La₁₂InSn₃ (No. 123), As_Sn center (site 1 of 2), 1 in 6 | DFT (PBEsol) | substitution energy: -0.27 eV